When orthorhombic FeGaCrO4 (Imma, #74) is calculated with r²SCAN+U, the overpotential for water oxidation to O₂ is 0.71 V, the reaction free energy of the OH* → O* step is 1.49 eV and the ΔG(*OH) is 0.28 eV. We ran r²SCAN+U with 2.5 eV on Cr on orthorhombic FeCrO(PO4) (Pnma, #62) (u: Cr 2.5) and found that its overpotential for water oxidation to O₂ is 0.42 V, its reaction free energy of the OH* → O* step is 1.65 eV and its ΔG(*OH) is 0.84 eV. We ran DFT-r2SCAN on trigonal MnAs2O6 (P-31m, #162) and found that its overpotential for water oxidation to O₂ is 0.65 V, its reaction free energy of the OH* → O* step is 1.88 eV, its ΔG(*OH) is 0.96 eV and its absolute deviation of ΔG_O − ΔG_OH from 1.6 eV is 0.28 eV. We ran r²SCAN+U on wolframite-type manganese molybdate and found that its overpotential for water oxidation to O₂ is 0.94 V, its reaction free energy of the OH* → O* step is 2.17 eV and its ΔG(*OH) is 1.21 eV. We ran r²SCAN+U on UVO5 (Pbcm) and found that its overpotential for water oxidation to O₂ is 1.44 V, its reaction free energy of the OH* → O* step is 0.84 eV, its ΔG(*OH) is -0.09 eV and its absolute deviation of ΔG_O − ΔG_OH from 1.6 eV is 0.76 eV. When tetragonal CrMoO4 (I41md, #109) (u: Mo 2.0) is calculated with r²SCAN+U with 2 eV on Mo, the overpotential for water oxidation to O₂ is 0.42 V, the reaction free energy of the OH* → O* step is 1.65 eV and the ΔG(*OH) is 0.59 eV. We ran r²SCAN+U on MgNiCrO4 (P4122) and found that its overpotential for water oxidation to O₂ is 0.69 V, its reaction free energy of the OH* → O* step is 1.08 eV, its ΔG(*OH) is 1.14 eV and its absolute deviation of ΔG_O − ΔG_OH from 1.6 eV is 0.52 eV. We ran DFT-r2SCAN on cubic Na3NiHfV3O12 (Ia-3, #206) and found that its overpotential for water oxidation to O₂ is 1.06 V, its reaction free energy of the OH* → O* step is 2.29 eV, its ΔG(*OH) is 0.74 eV and its absolute deviation of ΔG_O − ΔG_OH from 1.6 eV is 0.69 eV. When tetragonal nickel(II) tungstate (P-421m, #113) is calculated with r²SCAN+U, the overpotential for water oxidation to O₂ is 1.00 V, the reaction free energy of the OH* → O* step is 2.23 eV, the ΔG(*OH) is 1.78 eV and the absolute deviation of ΔG_O − ΔG_OH from 1.6 eV is 0.63 eV. We ran DFT-r2SCAN on MnTi3O7 (P-1) and found that its overpotential for water oxidation to O₂ is 1.08 V, its reaction free energy of the OH* → O* step is 1.02 eV, its ΔG(*OH) is -0.50 eV and its absolute deviation of ΔG_O − ΔG_OH from 1.6 eV is 0.58 eV. We ran r²SCAN+U on trigonal Ba6CaNi2W3O18 (P-3m1, #164) (face: (0 0 1)) and found that its overpotential for water oxidation to O₂ is 0.69 V, its reaction free energy of the OH* → O* step is 1.92 eV and its ΔG(*OH) is 1.00 eV. When double perovskite Ba2CoMoO6 is calculated with r²SCAN+U, the overpotential for water oxidation to O₂ is 0.52 V, the reaction free energy of the OH* → O* step is 1.66 eV, the ΔG(*OH) is 0.05 eV and the absolute deviation of ΔG_O − ΔG_OH from 1.6 eV is 0.06 eV. When inverse trirutile Cr2WO6 (P42/mnm, #136) is calculated with r²SCAN+U, the overpotential for water oxidation to O₂ is 0.50 V, the reaction free energy of the OH* → O* step is 1.28 eV and the ΔG(*OH) is 1.02 eV. When orthorhombic Ag2Mg29GeO32 (Cmmm, #65) (face: (1 1 0)) is calculated with DFT-r2SCAN, the overpotential for water oxidation to O₂ is 1.01 V, the reaction free energy of the OH* → O* step is 2.24 eV and the ΔG(*OH) is 1.02 eV. When angelellite (Fe4O3(AsO4)2) (P-1) is calculated with DFT-r2SCAN, the overpotential for water oxidation to O₂ is 0.66 V, the reaction free energy of the OH* → O* step is 1.89 eV, the ΔG(*OH) is 1.84 eV and the absolute deviation of ΔG_O − ΔG_OH from 1.6 eV is 0.29 eV. We ran DFT-r2SCAN on Gd2IrO6 (P212121) and found that its overpotential for water oxidation to O₂ is 0.21 V, its reaction free energy of the OH* → O* step is 1.38 eV, its ΔG(*OH) is 0.69 eV and its absolute deviation of ΔG_O − ΔG_OH from 1.6 eV is 0.22 eV. We ran r²SCAN+U on rhombohedral CdMnO2 (R-3m, #166) and found that its overpotential for water oxidation to O₂ is 1.11 V, its reaction free energy of the OH* → O* step is 1.02 eV, its ΔG(*OH) is 0.58 eV and its absolute deviation of ΔG_O − ΔG_OH from 1.6 eV is 0.58 eV. We ran r²SCAN+U on orthorhombic nickel chromite (Imma, #74) and found that its overpotential for water oxidation to O₂ is 0.85 V, its reaction free energy of the OH* → O* step is 0.86 eV, its ΔG(*OH) is 0.57 eV and its absolute deviation of ΔG_O − ΔG_OH from 1.6 eV is 0.74 eV. When triclinic iron(II) tungstate (P-1, #2) is calculated with r²SCAN+U, the overpotential for water oxidation to O₂ is 1.20 V, the reaction free energy of the OH* → O* step is 2.43 eV and the ΔG(*OH) is 0.75 eV. When B-site ordered inverse spinel NFO (P4122, #91) is calculated with r²SCAN+U, the overpotential for water oxidation to O₂ is 0.87 V, the reaction free energy of the OH* → O* step is 2.10 eV and the ΔG(*OH) is 1.50 eV. When orthorhombic Fe2RhBO6 (Pnma, #62) is calculated with r²SCAN+U, the overpotential for water oxidation to O₂ is 0.34 V, the reaction free energy of the OH* → O* step is 1.47 eV and the ΔG(*OH) is 0.42 eV. When orthorhombic CaMn3Si2O8 (Pmn21, #31) is calculated with r²SCAN+U, the overpotential for water oxidation to O₂ is 0.58 V, the reaction free energy of the OH* → O* step is 1.47 eV, the ΔG(*OH) is 0.56 eV and the absolute deviation of ΔG_O − ΔG_OH from 1.6 eV is 0.13 eV. When tetragonal Ba2MnUO6 (I4/m, #87) is calculated with r²SCAN+U, the overpotential for water oxidation to O₂ is 0.91 V, the reaction free energy of the OH* → O* step is 1.42 eV, the ΔG(*OH) is -0.56 eV and the absolute deviation of ΔG_O − ΔG_OH from 1.6 eV is 0.18 eV. When monoclinic Zn2MnFe3O8 (C2/m, #12) is calculated with r²SCAN+U, the overpotential for water oxidation to O₂ is 0.60 V, the reaction free energy of the OH* → O* step is 1.76 eV and the ΔG(*OH) is -0.44 eV.